La2Tm3Ru2 (space group I4/mmm) was studied in r2SCAN meta-GGA, where its formation energy from the elements equals -0.3 eV per atom.

CaMnHfO4 (space group Pmc21) was studied in r2SCAN+U, where its bulk modulus B equals 144 GPa.

Na26Mg26RhBi25 (space group P4) (without spin polarization) was studied in r2SCAN+rVV10, where its density equals 4.91 g cm⁻³ and its cohesive energy Ec equals 2.35 eV per atom.

Within r2SCAN+rVV10, LiBiO2(OH)2 (space group C2/c) is found to have a formation energy from the elements of -1.3 eV per atom.

Within r2SCAN meta-GGA, SrAl2SiC (space group Cmcm) is found to have a formation energy from the elements of 0.0 eV per atom.

Within r2SCANh, LiZr2N3 (space group P-3m1) is found to have a calculated band gap Eg of 2.8 eV.

The (10-1) surface of Bi3SbTe2 (space group C2/c) was studied in r2SCAN+rVV10, where its γ_surf equals 0.4 J/m².

RbKHf4Sb4ON (space group P4/mmm) was studied in r2SCAN meta-GGA, where its formation energy from the elements equals -1.2 eV per atom.

LaNi7Pt48Zn7Al (space group F-43m) was studied in r2SCAN meta-GGA, where its density equals 18.15 g cm⁻³, its ΔE vs. competing phases equals 54 meV per atom, its cohesive energy Ec equals 5.32 eV per atom and its density of states at the Fermi level equals 0.93 per eV per atom.

Within r2SCAN meta-GGA, Ac2AsSe (space group Fd-3m) is found to have a shear modulus of 36 GPa and a Young's modulus of 92 GPa.

ordered Sc0.25Ga0.75N (space group Pmn2_1) was studied in r2SCAN meta-GGA, where its total magnetic moment per atom equals 0.0 μB/atom.

Within r2SCAN meta-GGA, AuGaO2 (space group P4_2/mmc) is found to have a density of 8.46 g cm⁻³, a ΔE vs. competing phases of 125 meV per atom and a cohesive energy Ec of 4.20 eV per atom.

Within r2SCAN meta-GGA, a (113) slab of Be4Sb2Te3 (space group P-4m2) is found to have a γ_surf of 0.5 J/m².

RbLa4InTe4 (space group P2/m) (compare: mixture) was studied in BEEF-vdW, where its DFT formation energy E_form (BEEF-vdW) equals -1.284 eV per atom, its formation energy uncertainty from the BEEF-vdW ensemble equals 0.116 eV per atom, its ensemble error estimate for the energy with respect to the mixture of competing phases equals 12 meV per atom and its proportion of ensemble members predicting it to be more stable than the competing-phase mixture equals 0.00 %.

Hf2InN (space group P63/mmc) was studied in r2SCAN meta-GGA, where its formation energy from the elements equals -1.1 eV per atom.

Rb4Mg3Cl10 (space group I4/mmm) was studied in HSE06 hybrid DFT, where its calculated band gap Eg equals 6.0 eV.

Cd(OH)F (space group R3m) was studied in r2SCAN+rVV10, where its total magnetic moment per atom equals 0.0 μB/atom.

Li3Ga3As4O12 (space group I-43d) was studied in r2SCAN meta-GGA, where its shear modulus equals 13 GPa and its Young's modulus equals 35 GPa.

In experiments on SrPbO3 (Pnma), the density is 7.828 g/cm³ (perovskite, from unit-cell volume). orthorhombic SrPbO3 was studied in r2SCAN meta-GGA, where its density equals 7.71 g cm⁻³, its ΔE vs. competing phases equals -23 meV per atom and its cohesive energy Ec equals 4.56 eV per atom.

Within DFT (PBEsol), a (011) slab of BaSrSn (space group Pnma) is found to have a γ_surf of 0.6 J/m².

TiAl2 (space group I4_1/amd) was studied in r2SCAN meta-GGA, where its formation energy from the elements equals -0.5 eV per atom.

Within RPBE, a (001) slab of WGe2 (space group I4/mmm) (slab: large) is found to have a RPBE adsorption energy of C of 1.82 eV, a RPBE adsorption energy of O of 0.55 eV and a RPBE adsorption energy difference E_ads(C) − E_ads(O) of 1.27 eV.

Within HSE06 hybrid DFT, Pb15TiO17 (space group Pmm2) is found to have a calculated band gap Eg of 1.9 eV.

As measured, Zn2NF (phase not stated) has a band gap of 2.8 eV. Zn2NF (space group I-42d) was studied in HSE06 hybrid DFT, where its calculated band gap Eg equals 2.4 eV.